DFT results

compound; symmetry; functional; remark; result
Nb10Si3B3; Fmm2; DFT (r2SCAN); -; formation energy per atom -0.72 eV atom⁻¹
Cs8Ta6O19; I4/m; DFT (r2SCAN); -; "energy above the ground-state hull 0.0 meV per atom; atomization energy per atom 6.02 eV atom⁻¹; density ρ 5.87 g/cc; ΔHf (incl. SOC) -2.768 eV atom⁻¹"
HoWB4; Pbam; hybrid DFT (HSE06); 4f levels left out; "calculated minimum direct band gap 0.55 eV; calculated E_gap with SO coupling 0.42 eV; calculated direct band gap with SOC 0.56 eV"
CaNi3P2; C2/m; DFT (r2SCAN); -; "unscreened intraband plasma energy 2.50 eV; lowest bare plasma energy over all polarisations 1.79 eV; lowest-energy plasmon 18.32 eV; plasmonic quality factor −ε1/ε2 at 633 nm 0.11; absorptance averaged over the solar spectrum in the opaque limit 47 %; visible transmittance T_vis at a film thickness of 10 nm 32 %"